Simulation summary

BaCu6Te6Se [P2] was studied in r²SCAN, where its avg. Bader charge (Ba) equals 1.42 e, its avg. Bader charge (Cu) equals 0.23 e, its avg. Bader charge (Te) equals -0.35 e and its avg. Bader charge (Se) equals -0.69 e.

Y4PtAuSe2 [P2/m] was studied in r2SCAN+rVV10, where its avg. Bader charge (Y) equals 1.79 e, its avg. Bader charge (Pt) equals -2.22 e, its avg. Bader charge (Au) equals -1.94 e and its avg. Bader charge (Se) equals -1.51 e.